Simulation summary

Formula  Symmetry  System  Method  Remark  Electronic DOS g(EF) [states/eV per atom]  Average electron speed at the Fermi level [10⁵ m/s]  Largest on-site spin moment [μ_B]
Mn2AsBr  P3m1  at 2 GPa  DFT (LDA)  doubtful: it relaxed to a cell whose proportions differ from the given one's by over 8%  0.878  1.435  3.196